DFT results

Y3AlO6 (Cm)
functional: DFT-PBE
mean electron mass: 0.44 electron masses

sodium silver antimonide NaAg4Sb2 (#166), +1.5% uniaxial strain along [1-100]
functional: DFT-PBEsol
density of states within about 0.2 eV of the Fermi level: 0.285 states/eV per atom
energy relative to the unstrained cell: 0.536 meV/atom
uniaxial stress, positive in tension: 0.558 GPa

stannite CZGSe, +3% biaxial strain in the (001) plane
functional: DFT-PBEsol
lattice constant a: 5.729 Å
lattice constant c: 10.67 Å
density: 5.508 g/cm³
mean distance to the nearest neighbour: 2.406 Å
shortest distance from Ge to its first shell of neighbours: 2.439 Å
longest distance from Ge to its first shell of neighbours: 2.439 Å
measured: unstrained Cu2ZnGeSe4 (stannite, I-42m): a = 5.622, c = 11.06 Å (300 K), density 5.549 g/cm³ (300 K, X-ray)

SiGe2N4 (#11)
functional: PET-OMAD-S (machine-learned potential)
volume: 11.7 Å³ per atom

Pd-In-Al compound PdInAl (#216)
functional: DFT-PBE
bulk modulus: 92 GPa

Hg4S2SeTe (#156)
functional: Stillinger-Weber (force field)
remark: without LO-TO splitting
top optical phonon: 335 cm⁻¹

Cr-Au compound CrAu4 (#87), no spin
functional: DFT-PBEsol
remark: doubtful
density of states within about 0.4 eV of the Fermi level: 1.492 states/eV per atom

Lu4PN3 (#221)
functional: DFT-PBE
energy of formation: -1.49 eV per atom